DFT results

[HSE06] ordered inverse spinel Mn2TiO4 (100) surface, terminated by a half layer of O, with Mn3Ti beneath, from the bulk band edges: electron affinity = 3.0 eV
[r2SCAN] Ta0.733V0.267Ru [P4/mmm], random alloy: heat of mixing = -37.4 meV atom⁻¹, regular-solution coefficient of the mixing energy = -0.383 eV per shared site, net spin magnetic moment per atom = 0.04 μB per atom, ρ_calc = 13.54 g cm⁻³, relative volume of mixing ΔV_mix/V_Vegard = 0.4 %
[r²SCAN with HSE06 band edges] wurtzite-derived Mg2PN3, N-site vacancy, 8b site (0.14, 0.2, 0.55) (remark: further charges may be stable): (−1/−2) CTL above the VBM = 4.42 eV, (−1/−2) CTL below the CBM = 0.64 eV, (−2/−3) CTL above the VBM = 4.77 eV, (−2/−3) CTL below the CBM = 0.29 eV
[r²SCAN+rVV10 with HSE06 band edges] 3R-MoS2 [R3m], interstitial Mo, growth conditions most conducive to defect formation (remark: further charges may be stable): defect formation energy at mid-gap = 2.90 eV
[HSE06] beta-Li3TaO4, C incorporated on the O sublattice, 8f site, fractional coordinates 0.17, 0.38, 0.86: (−1/−2) CTL above the VBM = 3.33 eV, (−1/−2) CTL below the CBM = 2.89 eV
[r²SCAN with HSE06 band edges] delafossite AgScO2 [R-3m], O-site vacancy (remark: further charges may be stable): (+2/+1) CTL above the VBM = 1.05 eV, (+2/+1) CTL below the CBM = 2.46 eV, (+1/0) CTL above the VBM = 1.68 eV, (+1/0) CTL below the CBM = 1.84 eV
[r2SCAN] YMgZn [P-62m], neutral Y vacancy, Y-rich: E_f (unrelaxed) = 2.95 eV
[r²SCAN with HSE06 band edges] cubic Y2O3 [Ia-3], Mn incorporated on the Y sublattice, at (0, 0, 0), Wyckoff 8a: emission linewidth at 300 K for hole capture by the -1 charge state = 0.70 eV
[DD-RSH-CAM] stibnite-type BiSbSe3, Se-site vacancy, Wyckoff 4c, x = 0.21, y = 0.25, z = 0.3 (remark: further charges may be stable): (+2/0) CTL above the VBM = 1.12 eV, (+2/0) CTL below the CBM = 0.16 eV
[r2SCAN] AlRhO3 [P63/mmc], (10-10) surface, ending in AlO2 over Rh2O2: surface LUMO depth below the bulk conduction band minimum = 1.13 eV, mean in-plane tensile surface stress = 0.8 N/m
[HSE06] orthorhombic DySBr (001) surface [Pmmn], Br-terminated, with Dy beneath, from the bulk band edges (remark: 4f levels left out): electron affinity = 3.8 eV
[HSE06] monoclinic TiS3 [P21/m]: computed electronic band gap of a single layer = 1.12 eV
[HSE06] hexagonal perovskite Ba5Ta4O15 (01-11) surface, BaO-terminated, with Ba beneath, from the bulk band edges: electron affinity = 0.4 eV
[r²SCAN+rVV10 with HSE06 band edges] rock salt BaS [Fm-3m], N incorporated on the S sublattice, growth conditions most conducive to defect formation (remark: further charges may be stable): defect formation energy at mid-gap = 1.53 eV
[r²SCAN+U] triclinic BaFe2(PO4)2 (001) surface [P1], terminated by a half layer of Ba, with O, P and 2 O beneath, from the bulk band edges: ionization potential = 3.8 eV
[r2SCAN] tetragonal PtSe [P42/mmc], Pt and Se on each other's sites, charge: 0: energy cost of swapping two nearby atoms = 2.88 eV